When IrPtVZn in P4mm, tetragonal is calculated with r²SCAN, the average V Bader charge is 1.30 e, the average Ir Bader charge is -0.97 e, the average Pt Bader charge is -0.88 e and the average Zn Bader charge is 0.54 e.
When CdMg2O3 in Cc, monoclinic is calculated with r²SCAN, the elastic constant C44 is 33.9 GPa, the elastic constant C55 is 31.5 GPa, the elastic constant C66 is 48.3 GPa, the elastic constant C15 is 24.1 GPa, the elastic constant C25 is -19.7 GPa and the elastic constant C35 is 0.5 GPa.
We ran r²SCAN on Ce4Mo4Al7C3 in P-1 and found that its volume is 17.3 Å3/atom.
We ran r2SCAN+U on Tl2PuF6 in Immm and found that its E_above_hull is 0.0 meV per atom and its mass density is 7.59 g/cm³.
When BaCa5Au6 in P2/m is calculated with r²SCAN, the unscreened plasma frequency is 4.92 eV, the square root of the mean-square Fermi velocity is 6.13 ×10⁵ m/s, the product of resistivity and mean free path is 13.3 ×10⁻¹⁶ Ω m², the ħω_p,min is 4.83 eV, the Drude plasma energy (maximum over directions) is 4.99 eV and the figure of merit ρλ along the optimal transport axis is 13.1 ×10⁻¹⁶ Ω m².
When AcBaNpO6 in P-31c, trigonal is calculated with HSE, the calculated bandgap is 3.10 eV.
When SrIn4Ga3 in P4/mmm is calculated with r²SCAN, the colour parameter L* is 85, the a* is -1, the CIELAB b* is -3 and the C* is 3.
When WMoO6 in Amm2 is calculated with r²SCAN, the modulus of rigidity (G) is 59.6 GPa, the elastic modulus is 155 GPa, the Poisson's ratio (μ) is 0.30, the mass density is 5.53 g/cm³, the bulk modulus B is 122 GPa and the AU is 0.78.
When BMgPd2Pt in P4/mmm, tetragonal is calculated with r²SCAN, the volume is 14.4 Å3/atom.
We ran r2SCAN+rVV10 on InSnSbSe in R3m and found that its average Bader volume of In is 25.4 Å³, its average Bader volume of Sn is 28.4 Å³, its average Bader volume of Sb is 38.8 Å³ and its average Bader volume of Se is 33.6 Å³.
When AlC4N2H4Br3 in C2/c is calculated with r2SCAN+rVV10, the electron band mass is 5.20 m0.
When YGa in Cmcm is calculated with r²SCAN, the d(log moment)/d(log volume) is -0.27 and the bulk modulus B is 72.0 GPa.
When NH4Ni(HCO2)Cl2 in C2/c, monoclinic is calculated with r2SCAN+U+rVV10, the B/G is 2.56, the longitudinal elastic wave velocity (vl) is 4.21 km s⁻¹, the speed of sound (transverse waves) is 2.13 km s⁻¹, the Debye-averaged speed of sound is 2.39 km s⁻¹, the characteristic Debye temperature Θ is 317 K and the theoretical minimum κL is 0.94 W/mK.
When HfTaC in Pnma is calculated with r²SCAN, the average Bader volume of Hf is 15.0 Å³, the average Bader volume of Ta is 17.3 Å³ and the average Bader volume of C is 12.5 Å³.
We ran HSE on Cl8CsH2U in P-1, triclinic and found that its calculated bandgap is 3.76 eV.
We ran r²SCAN on NiAs-type CrTe in P63/mmc, hexagonal and found that its unscreened Drude plasma frequency ħω_p is 3.10 eV, its minimum Drude plasma frequency over polarization directions is 2.62 eV, its lowest-energy plasmon is 17.40 eV, its total solar absorptance of an opaque surface is 57 %, its visible transmittance T_vis at a film thickness of 10 nm is 67 % and its hyperbolic bandwidth is 0.00 eV.